First-principles data

Y3CuZn2 (space group P4/mmm, No. 123), (101)-oriented surface, 13.2 Å thick film by DFT-LDA -> density of states within about 0.2 eV of the Fermi level 0.996 states/eV per atom
MgPd3Cu2 (space group P-3m1) by DFT-LDA -> density of states within about 0.2 eV of the Fermi level 0.211 states/eV per atom
Pt5Al (space group P-62m), (10-10) surface, 16.6 Å film by WC -> density of states within about 0.2 eV of the Fermi level 1.040 states/eV per atom
UMoC2 (space group Pnma, No. 62), (001)-oriented surface, 5.5 Å thick film by LDA (VWN) -> density of states within about 0.2 eV of the Fermi level 1.323 states/eV per atom
Sc2ZnAl2 (space group P4/mbm, No. 127), (100)-oriented surface, 6.5 Å thick film by SG4 -> density of states within about 0.2 eV of the Fermi level 0.962 states/eV per atom
Hf6Zr2N (space group Fm-3m, No. 225), (111)-oriented surface, 15.4 Å thick film by hybrid DFT (HSE06) -> density of states within about 0.2 eV of the Fermi level 0.856 states/eV per atom
Rh5Sn (space group Cmmm, No. 65), (010)-oriented surface, 17.4 Å thick film by DFT-LDA -> density of states within about 0.2 eV of the Fermi level 1.287 states/eV per atom
Pd8AuSn6 (space group R-3, No. 148), (0001)-oriented surface, 10.9 Å thick film by hybrid DFT (HSE06) (remark: doubtful) -> density of states within about 0.2 eV of the Fermi level 0.315 states/eV per atom
La2BiS (space group R-3m, No. 166), (11-20)-oriented surface, 10.9 Å thick film by SOGGA -> density of states within about 0.2 eV of the Fermi level 0.478 states/eV per atom
Zr2InN (space group R-3m, No. 166), (11-20)-oriented surface, 8.1 Å thick film by DFT (r2SCAN) -> density of states within about 0.2 eV of the Fermi level 0.544 states/eV per atom
TiVN (space group P2_1/c, No. 14), (001)-oriented surface, 8.6 Å thick film by DFT (PBEsol) -> density of states within about 0.2 eV of the Fermi level 0.786 states/eV per atom
LaRuFeSi2 (space group I-4m2, No. 119), (100)-oriented surface, 8.2 Å thick film by vdW-DF-cx -> density of states within about 0.2 eV of the Fermi level 0.749 states/eV per atom, spin polarisation near the Fermi level -9.09 %, largest spin moment on one atom 2.106 μB
Au2SiTe4, (101) surface slab, film thickness ~10 Å, plane indexed on the ordered lattice, Se replacing the outermost Te atoms by DFT (PBEsol) -> density of states within about 0.2 eV of the Fermi level 0.575 states/eV per atom
MgGa12 (space group Im-3, No. 204), (001)-oriented surface, 11.6 Å thick film by DFT (PBEsol) -> density of states within about 0.2 eV of the Fermi level 0.426 states/eV per atom
CoPt3 (space group I4/mmm), (100) surface, 7.6 Å film by BEEF-vdW -> density of states within about 0.2 eV of the Fermi level 1.347 states/eV per atom, spin polarisation near the Fermi level -45.12 %, largest spin moment on one atom 2.085 μB
NbTi2Sn2S10 (space group C2/m), sheet, 1 layer by rVV10 -> density of states within about 0.2 eV of the Fermi level 0.185 states/eV per atom
SrPdNiZn (space group R3m, No. 160) by N12 -> density of states within about 0.2 eV of the Fermi level 0.424 states/eV per atom, mean Fermi velocity 5.850 10⁵ m/s
ZrMoSi (space group Pnma), (100) surface, 13.9 Å film by mBEEF -> density of states within about 0.2 eV of the Fermi level 0.554 states/eV per atom
HfZr3CN3 (space group P4mm), (110) surface, 11.4 Å film by HISS (remark: doubtful) -> density of states within about 0.2 eV of the Fermi level 0.282 states/eV per atom
LaIr2Al2, (100) surface slab, film thickness ~8 Å, plane indexed on the ordered lattice, Ga replacing the outermost Al atoms by DFT (PBEsol) -> density of states within about 0.2 eV of the Fermi level 0.553 states/eV per atom
Mg3RuPd2Sn3 (space group P-62m, No. 189), (10-10)-oriented surface, 13.1 Å thick film by hybrid DFT (HSE06) -> density of states within about 0.2 eV of the Fermi level 0.452 states/eV per atom
CaLa5 (space group P4/mmm, No. 123) by OFR2 -> density of states within about 0.2 eV of the Fermi level 1.587 states/eV per atom
Ti3Nb2Ru5 (space group P4/mmm), (110) surface, 8.7 Å film by DFT-LDA -> density of states within about 0.2 eV of the Fermi level 0.737 states/eV per atom
CaPd2InGa (space group P4/nmm, No. 129), (100)-oriented surface, 8.7 Å thick film by DFT (r2SCAN) -> density of states within about 0.2 eV of the Fermi level 0.472 states/eV per atom
SrScSb (space group P4/nmm, No. 129), (100)-oriented surface, 11.3 Å thick film by r2SCAN+SOC -> density of states within about 0.2 eV of the Fermi level 0.919 states/eV per atom
Hf3Ir2RhAl3 (space group P-62m, No. 189), (10-10)-oriented surface, 18.6 Å thick film by DFT-LDA -> density of states within about 0.2 eV of the Fermi level 0.619 states/eV per atom
TiTa (space group P4/mmm), (110) surface, 8.2 Å film by HSE03 -> density of states within about 0.2 eV of the Fermi level 0.879 states/eV per atom
CaZnIn4, (110) surface slab, film thickness ~13 Å, plane indexed on the ordered lattice, Sr replacing the outermost Ca atoms by DFT-LDA (remark: doubtful) -> density of states within about 0.2 eV of the Fermi level 0.387 states/eV per atom
RhCo4 (space group I4/mmm, No. 139), (001)-oriented surface, 8.7 Å thick film by DFT (PBEsol) -> density of states within about 0.2 eV of the Fermi level 1.286 states/eV per atom, spin polarisation near the Fermi level -42.44 %, largest spin moment on one atom 1.899 μB
Nb2Fe (space group I4/mcm, No. 140), (100)-oriented surface, 6.0 Å thick film by DFT (r2SCAN) -> density of states within about 0.2 eV of the Fermi level 0.753 states/eV per atom, spin polarisation near the Fermi level -15.40 %, largest spin moment on one atom 2.690 μB
Ni2AuCu (space group P4mm, No. 99), (110)-oriented surface, 5.7 Å thick film by BEEF-vdW -> density of states within about 0.2 eV of the Fermi level 1.138 states/eV per atom, spin polarisation near the Fermi level -70.16 %, largest spin moment on one atom 0.597 μB
Zr2AlN (space group R-3m, No. 166), (11-20)-oriented surface, 6.4 Å thick film by hybrid DFT (HSE06) -> density of states within about 0.2 eV of the Fermi level 0.428 states/eV per atom